Computed values

formula	space group	system	functional	remark	result
norbergite-type BFe3O6	-	-	r2SCAN+U and HSE06	-	ε_inf 5.00; vibrational part of the static dielectric constant 11.1; refr. index 2.24; optical anisotropy Δn 0.100; sub-gap reflectivity R 0.146; electronic contribution to the polarizability 13.1 Å³ per formula unit
CCa2F2O3	Pbcn	hole-type charge carriers	HSE06 + SOC	The holes are so heavy that they may hop rather than move in bands, which the calculation assumes	thermopower at 600 K for a doping level of 1e+18 cm⁻³ 870 μV/K; thermopower at 600 K for a doping level of 1e+19 cm⁻³ 672 μV/K; thermopower at 600 K for a doping level of 1e+20 cm⁻³ 473 μV/K; thermopower at 600 K for a doping level of 1e+21 cm⁻³ 272 μV/K
infinite-layer SrCuO2	P4/mmm	-	PBEsol+U	-	ωLO,max 578 cm-1
AsBa4BiO	I4mm	at T = 300 K	r2SCAN+rVV10	-	phonon thermal conductivity along the a axis 0.89 W/mK; κph ∥ b 0.89 W/mK; lattice thermal conductivity along [001] 0.63 W/mK